Calculated properties

Cd3SSeTe (Imm2), neutral Cd vacancy (next to 2 S and 2 Se), 30-atom supercell
functional: DFT (LDA)
remark: doubtful
net μ_spin per cell: 0.000 μB
maximum site-projected spin moment: 0.000 μB

Mg3ZnO4 (Cmmm), Sb substituting for Mg (site 1 of 2), under -1% of biaxial strain in the (001) plane ({110} on the underlying cubic axes), 8.33% Sb
functional: DFT (PBEsol)
remark: doubtful
net μ_spin per cell: 0.479 μB
maximum site-projected spin moment: 0.089 μB

HfZrO3S (Pmm2), neutral Zr self-interstitial, 24-atom supercell
functional: DFT (r2SCAN)
net μ_spin per cell: 0.000 μB
maximum site-projected spin moment: 0.000 μB

GeSi2N4 (Imma), neutral Ge vacancy, 28-atom supercell
functional: DFT (PBEsol)
remark: doubtful: the moment doesn't fit the electron count, so bands are partly filled on this k-mesh
net μ_spin per cell: 0.802 μB
maximum site-projected spin moment: 0.085 μB

ordered InP0.25As0.5Sb0.25 (Pmm2), neutral Sb vacancy, 32-atom supercell
functional: PBEsol+D3(BJ)
remark: doubtful
net μ_spin per cell: 0.912 μB

gallium selenide (GaSe), neutral Ga vacancy in a sheet, in-plane strain εxx = εyy = -0.8%, 36 atoms per cell
functional: DFT (PBEsol)
net μ_spin per cell: 0.999 μB
maximum site-projected spin moment: 0.022 μB

rhombohedral lanthanum oxyfluoride, neutral La vacancy, 24-atom supercell
functional: WC
net μ_spin per cell: 3 μB
maximum site-projected spin moment: 0.715 μB

ordered K0.5Na0.5MgF3 (P4/mmm), substitutional O on the F site (2-fold site), O doping level: 16.7%
functional: DFT (r2SCAN)
net μ_spin per cell: 1 μB
maximum site-projected spin moment: 0.835 μB

shandite Co3InSnS2, substitutional Sb on the Sn site, 1-in-4 replacement
functional: DFT (PBE)
net μ_spin per cell: 1 μB
maximum site-projected spin moment: 0.109 μB

MgZnTe2 (P3m1), As substituting for Te (site 5 of 6), 16.7% As
functional: DFT (PBEsol)
remark: doubtful
net μ_spin per cell: 0.183 μB
maximum site-projected spin moment: 0.070 μB

LiBeAs (P4/nmm), neutral As vacancy, 48-atom supercell
functional: optB88-vdW
remark: doubtful: the moment doesn't fit the electron count, so bands are partly filled on this k-mesh
net μ_spin per cell: 0.706 μB
maximum site-projected spin moment: 0.014 μB

ordered MoSSe0.75Te0.25 (P3m1), substitutional Ta on the Mo site (site 1 of 4), 1-in-12 replacement
functional: PBE+D3(BJ)
remark: doubtful
net μ_spin per cell: 0.432 μB
maximum site-projected spin moment: 0.075 μB

Sn3SeTe2 (P-3m1), substitutional Cl on the Se site, 1-in-4 replacement
functional: AM05
remark: doubtful: the moment doesn't fit the electron count, so bands are partly filled on this k-mesh
net μ_spin per cell: 0.540 μB
maximum site-projected spin moment: 0.030 μB

HfZr3O8 (I-42m), neutral Zr vacancy (site 2 of 2), 24-atom cell
functional: DFT (r2SCAN)
net μ_spin per cell: 4 μB
maximum site-projected spin moment: 0.651 μB

wurtzite GaN (P63mc), neutral N vacancy, 36-atom cell
functional: PBE+D3(BJ)
remark: doubtful
net μ_spin per cell: 0.389 μB
maximum site-projected spin moment: 0.050 μB

ilmenite-type lithium niobate, neutral Nb self-interstitial, 40-atom supercell
functional: WC
net μ_spin per cell: 1 μB
maximum site-projected spin moment: 0.222 μB

NaBiF2Br2 (P4mm), neutral Br-on-Na antisite, +2% biaxial strain in the (001) plane, 24-atom supercell
functional: DFT (PBEsol)
net μ_spin per cell: 2 μB
maximum site-projected spin moment: 0.878 μB

ReSTe (I-4m2), neutral Re-on-S antisite, 24-atom supercell
functional: WC
remark: doubtful: the moment doesn't fit the electron count, so bands are partly filled on this k-mesh
net μ_spin per cell: 2.672 μB
maximum site-projected spin moment: 1.998 μB

beta-Si3N4 (P63/m), Ga substituting for Si, 1 in 12
functional: PBE+D3
remark: doubtful: the moment doesn't fit the electron count, so bands are partly filled on this k-mesh
net μ_spin per cell: 0.699 μB
maximum site-projected spin moment: 0.100 μB

ordered In0.5Al0.5N (P3m1), substitutional Co on the Al site (site 1 of 3), 1-in-9 replacement
functional: DFT (PBEsol)
net μ_spin per cell: 3.938 μB
maximum site-projected spin moment: 2.618 μB

rhombohedral BaTiO3 (R3m), N substituting for O, 16.7% N
functional: DFT (PBE)
net μ_spin per cell: 1 μB
maximum site-projected spin moment: 0.282 μB

ordered Mg0.125Cd0.375Zn0.5O (Cm), substitutional Cu on the Zn site (site 1 of 3), Cu doping level: 25%
functional: PW91
net μ_spin per cell: 1 μB
maximum site-projected spin moment: 0.557 μB

cesium manganese iodide (CsMnI3) (P63/mmc), neutral I vacancy, 30-atom supercell
functional: DFT (PBEsol)
remark: doubtful
net μ_spin per cell: 0.001 μB
maximum site-projected spin moment: 4.503 μB

BaGaBO3H2 (P63/m), Ge substituting for B, 25% Ge
functional: DFT (PBE)
net μ_spin per cell: 1 μB
maximum site-projected spin moment: 0.462 μB